Calculated properties

Al(N(CH₃)₂)F₂ adsorbed at the Al/Ni-terminated (110) face of NiAl / rev-vdW-DF2 / ΔZPE of adsorption 0.03 eV / net QTAIM charge on the adsorbate -0.34 e / ΔΦ upon adsorption (1 adsorbate per 0.94 nm²) -0.08 eV / highest-frequency harmonic mode of the adsorbate 3007 cm⁻¹